Formula & Symmetry & Functional & Ground-state direct-exciton binding energy [eV] & Lowest bright exciton energy [eV] & 589 nm refractive index with excitonic contributions included \\
\hline
Ca6ZrO8 & Fm-3m & HSE06+BSE & 0.945 & 4.891 & 1.905 \\